FeCrVSi [F-43m] | DFT-r2SCAN | electron occupation of the 3p subshell per silicon atom: 3.1 | occupied Si 3p band centre relative to EF: -4.65 eV
CoYLa [P2_1/m] | DFT-r2SCAN | CIE L*: 77 | CIELAB a*: 0.00 | CIELAB b* (+ yellow, − blue): 0.00 | CIELAB chroma C*: 1